Calculated properties

Compound & Symmetry & Case & Functional & Remark & Result \\
\hline
a-GeSe & - & reaction Ge-Se + HCl → Ge-Cl + H-Se of one molecule with one Ge-Se bond, with the unreacted molecule near a typical 2.4 Å bond between the Ge to be attacked (4 Se neighbors) and the leaving Se (2 Ge neighbors, bond angle 98°) & r2SCAN+rVV10 & a learned potential made the glass & distance from the attacked Ge to the leaving Se 2.39 Å; distance from the attacked Ge to the molecule's Cl 3.99 Å; distance from the molecule's Cl to the transferred H 1.33 Å; distance from the leaving Se to the transferred H 2.94 Å \\
Zr in place of one Rh atom 3.7 Å below the Rh(100) surface & - & - & BEEF-vdW on rescaled rev-vdW-DF2 geometries & the same calculation in rev-vdW-DF2 missed its lab check on pure metals & substitution energy (Zr taken from solid Zr, Rh returned to solid Rh) -2.08 eV \\
α-quartz SiO2(10-10) with 7.6 vicinal silanols per nm², after replacing 0.8 OH per nm² by F & - & reaction OH(surface) + HF(g) → F(surface) + H2O(g), 1.31 nm² cell & RPBE//r2SCAN+rVV10 & not checked against measurements & mean reaction energy (from zero up to this coverage) -0.22 eV \\
Ru(0001) surface with a monolayer of hydrogen adsorbed at fcc hollow sites & - & surface Ru atom (bonded to H and 12 Ru; 2.1 Å below the adsorbate-free surface's top heavy atom; one of 3 alike) beside intact adsorbed AlH3(NMe3), adsorption density 0.99 nm⁻² & RPBE ΔSCF on r2SCAN+rVV10 geometries & its lab check passed, but had no case like this & core-level Ru 3d5/2 binding energy (from the Fermi level, calibrated to one measured line) 280.02 eV; core-level Ru 3d5/2 binding-energy shift (relative to the substrate's own line) 0.02 eV \\
aminated m-HfO$_{2}$(001) with 3.8 bridging NH$_{2}$/nm² and 3.8 bridging OH/nm² & - & surface Hf atom (bonded to 6 O, and to O of the adsorbate; 1.6 Å below the adsorbate-free surface's top heavy atom) beside reacted HCOOH (split into CHO2 (on Hf) and H (on N)), adsorption density 0.95 nm⁻² & PBEsol ΔSCF on r2SCAN+rVV10 geometries & its lab check passed, but had no case like this; the surface is metastable, as it has a lower form; its calibration, in a metal, may not carry over; other products may be lower; less sure for a transition metal in a compound & core-level Hf 4f7/2 binding energy (from the vacuum level of the adsorbate-free surface, calibrated to one measured line) 20.51 eV \\
clean Ag(111) & - & ordered monolayer of the alcohol C12H26O (R-OH → RO* + ½ H2, R = dodecyl), grafting density 5.56 molecules/nm², 2 per simulation cell & r2SCAN+rVV10 on rev-vdW-DF2 geometries & this kind of calculation missed its lab check; such changes were mostly too negative & change in work function on coating -0.63 eV \\
4H-SiC & P63mc & Se on C's site, 4H polytype, charge +2, on the C site with 4 Si at 1.89 Å & r2SCAN & - & Bader charge of Si (mean over 3 atoms 2.2 Å from the defect's centre) 2.69 e; Bader charge of Si (one atom 2.3 Å from the defect's centre) 2.71 e; Bader charge of C (mean over 9 atoms 3.1 Å from the defect's centre) -2.73 e; Bader charge of C (mean over 3 atoms 3.2 Å from the defect's centre) -2.72 e; Bader charge of Si (one atom 3.2 Å from the defect's centre) 2.73 e \\
amorphous InGaZnO_x (In/Ga/Zn molar ratio 3/2/1) & - & O atom (bonded to 1 In and 2 Ga; 2.83 Å from the defect) at an O vacancy (charge 0; the missing O was bonded to 1 In, 1 Ga and 1 Zn; nearest metals Zn at 1.6 Å, Ga at 1.6 Å, In at 2.2 Å, Ga at 3.2 Å and Ga at 3.7 Å) & r2SCAN & not checked against measurements; a learned potential made the glass; with the core hole its sign may differ & initial-state O 1s binding-energy shift (relative to its element's mean in the defect-free film) 0.24 eV; initial-state O 1s binding-energy shift (relative to the same atom without the defect) 0.04 eV \\
a shorted capacitor of polar (Pca21) Hf0.5Zr0.5O2 (001) between Si-ended CoSi2(001) electrodes & - & 8 cation planes thick, ordered alloy, fluorite-type CoSi2 strained to fit the film, abrupt single-domain model, polarization counted from cubic fluorite, with 1/2 N added for each outermost cation at its top interface, polarized toward the top interface, at the interface that the polarization points toward & r2SCAN+rVV10 & not checked against measurements; the electrode is strained by up to 5.1%; the film reconstructed here & greatest height of the film's O beyond its outermost cations 1.13 Å \\
ScF3(100) at its fivefold site & - & ligand transfer F* + BCl3 → Cl* + BFCl2, which hands Cl to a top Sc atom (originally bonded to 5 F; already with 1 Cl in place of as many F), 1.62 nm² cell & RPBE//r2SCAN+rVV10 & not checked against measurements; other bonds change too & reaction energy (from the separated reactants to the adsorbed products, before desorption) 0.87 eV \\
bulk MnCl$_{2}$ crystal & R-3m & etch reaction MnCl2(s) + 2 CF3COOH(g) → Mn(CF3COO)2(g) + 2 HCl(g) & r2SCAN+rVV10 & - & overall reaction energy per atom removed 2.61 eV \\
wurtzite ZnO & P63mc & Sn on Zn's site next to a vacancy of Zn, in its lowest form at each charge & DD-r2SCAN & not checked against measurements & lowest principal value of the elastic dipole (positive if it expands the crystal) (charge +2, Fermi level at the valence band top) 0.4 eV; middle principal value of the elastic dipole (positive if it expands the crystal) (charge +2, Fermi level at the valence band top) 14.3 eV; highest principal value of the elastic dipole (positive if it expands the crystal) (charge +2, Fermi level at the valence band top) 14.4 eV \\
amorphous InGaZnO_x (In/Ga/Zn molar ratio 2/1/2) & - & O atom (neighbours Ga at 1.82 Å (which has 4 O), Zn at 2.01 Å (4 O), In at 2.28 Å (5 O), In at 2.46 Å (6 O); 3.28 Å from the defect) at an O vacancy (charge +2; the missing O was bonded to 3 In; nearest metals In at 2.3 Å, In at 2.4 Å, In at 2.5 Å, Zn at 3.2 Å and In at 3.4 Å), 1 eV broadening, energies calibrated against the measured ZnO peak & r2SCAN with a full core hole & such values missed their lab check; a learned potential made the glass; includes a lasting rearrangement of the glass & onset of the O K-edge absorption (where the cross-section reaches 0.25 Mb) 532.04 eV; centroid of the O K-edge absorption (over 528 to 548 eV) 538.30 eV; peak energy of the O K-edge absorption (1st of 2 peaks) 534.6 eV; peak energy of the O K-edge absorption (2nd of 2 peaks) 538.7 eV \\
clean (001) surface of monoclinic WO$_{3}$ & - & ordered monolayer of the phosphonic acid C6H2F5O3P (R-PO(OH)2 → RPO3H* + H*, R = pentafluorophenyl, H* on a surface anion), grafting density 3.69 molecules/nm², 2 per simulation cell & r2SCAN+rVV10 on rev-vdW-DF2 geometries & not checked against measurements; protons moved, so the layer isn't quite the equation's product & reaction energy per molecule (from the uncoated surface and the gas, negative if favourable) -2.42 eV \\
non-crystalline SiOCN with 11 atom % H (represented by Si$_{40}$O$_{40}$N$_{18}$C$_{10}$H$_{14}$) & - & reaction Si-C + H2S → Si-SH + H-C of one molecule with one Si-C bond, mean value for 3 representative bonds & PBE0-D3(BJ) on r2SCAN+rVV10 geometries & the same calculation in r2SCAN+rVV10 missed its lab check on reaction energies; the glass is a bond-switching model; many such bonds gave no path & reaction energy (from the free gas and the empty glass, negative if favourable) 0.52 eV \\
scission by aqueous OH⁻ of the Ge–N bond in a GeF$_{3}$-NH$_{2}$ cluster modeling the oxidized surface of germanium nitride & - & explicit solvation by 3 further H2O, 1 mol dm⁻³ etchant, by an associative mechanism & PBE0-D3(BJ)/SMD//B3LYP-D4 & this method missed its lab check & Gibbs energy of the reactant complex relative to the separated reactants (25 °C) 28.9 kJ/mol; Gibbs energy of the first transition state relative to the separated reactants (Ge-O forms and H transfer, 25 °C) 35.2 kJ/mol; Gibbs energy of the first intermediate relative to the separated reactants (adduct, 25 °C) -89.4 kJ/mol; Gibbs energy of the second intermediate relative to the separated reactants (adduct, 25 °C) -57.7 kJ/mol; Gibbs energy of the third transition state relative to the separated reactants (2 H transfers, 25 °C) -59.7 kJ/mol; Gibbs energy of the third intermediate relative to the separated reactants (adduct, 25 °C) -124.2 kJ/mol \\
interstitial O near the interfaces of the Hf$_{0.5}$Zr$_{0.5}$O$_{2}$/SiO$_{2}$ stack on Si(001) & - & 0.9 Å into the amorphous SiO2 from interface 1, the upper (001) face of Si against SiO2, bonded to 2 Si at charge +1, bonded to 2 Si at charge -2, Fermi level at the VBM of Si, against O2 molecules & r2SCAN & one site in one model; the defect moves or rebonds away from this site; not converged with the cell's size; its depth differs with its charge; not checked against measurements & formation energy (charge -2) -2.54 eV \\
clean Ir(111) & - & ordered monolayer of the thiol C11H24S (R-SH → RS* + ½ H2, R = undecyl) & r2SCAN+rVV10 on rev-vdW-DF2 geometries & this kind of calculation missed its lab check & packing density with the lowest energy per molecule (out of 3.93, 4.49 and 5.24) 3.93 molecules/nm² \\
monoclinic zirconia & P2$_{1}$/c, No. 14 & silver at the zirconium position (AgZr), M$_{tot}$ = 0 μ_B at q = -1, M$_{tot}$ = 1 μ_B at q = -2 & DD-r2SCAN & - & transition level above valence band (-1/-2) 2.31 eV; transition level below conduction band (-1/-2) 3.70 eV \\
amorphous InGaZnO_x (In/Ga/Zn molar ratio 1/2/1) & - & O atom (bonded to 1 In and 2 Ga; 2.78 Å from the defect) at interstitial H (charge +1; as a hydroxyl; nearest metals Zn at 2.2 Å, Zn at 2.6 Å, Ga at 2.7 Å, Ga at 2.8 Å and In at 2.9 Å) & HSE06 on r2SCAN geometries & such values missed their lab check; a learned potential made the glass & quadrupole coupling C_Q of ¹⁷O 5.50 MHz \\
Al$_{2}$O$_{3}$ on (0001) Al$_{0.25}$Ga$_{0.75}$N & - & Al atom (bonded to 5 O at 1.78 to 1.96 Å; bonded to the added O; 1.7 Å into the amorphous Al2O3 from the interface at the Ga face (0001) of Al0.25Ga0.75N) at a Ga dangling bond (backed by three N) with added OH (charge 0; 0.3 Å into the amorphous Al2O3 from the interface at the Ga face (0001) of Al0.25Ga0.75N) in a stack & r2SCAN ΔSCF on HSE06 geometries & atoms' shifts narrowly missed their lab check; one small model of the interface; the glass has partly ordered; the frozen core made Al's shifts 12% off in test molecules & core-level Al 2p binding-energy shift (relative to the same atom without the defect) -0.06 eV \\
surface reaction SiICH$_{3}$* → CH$_{3}$* + SiI* on the Si termination of HfSi(210) indexed with b < c < a & - & - & RPBE//rev-vdW-DF2 & - & activation barrier from the adsorbed reactant 1.63 eV \\
tellurobismuthite (bismuth telluride) & - & interstitial silicon ($\mathrm{Si_{i}}$) & r2SCAN+rVV10 & - & distance from the Si atom to its nearest neighbour, Te (charge +4) 2.51 Å; distance from the Si atom to its nearest neighbour, Te (charge +2) 2.56 Å \\
amorphous InGaZnO_x (In/Ga/Zn molar ratio 4/2/3) & - & O atom (bonded to 2 In, 1 Ga and 1 Zn; 2.66 Å from the defect) at an O vacancy with one H 3.4 Å away (charge -1; as H on metal; the missing O was bonded to 1 In, 1 Ga and 2 Zn; the metals nearest to the vacant site are In at 1.4 Å, In at 2.1 Å, In at 2.1 Å, Zn at 3.0 Å and Ga at 3.4 Å) & LAK on r2SCAN geometries & such values missed their lab check; a learned potential made the glass; metals trap two of the electrons, and in HSE06 such forms are almost never as stable as charge +1 & quadrupole coupling C_Q of ¹⁷O 1.99 MHz \\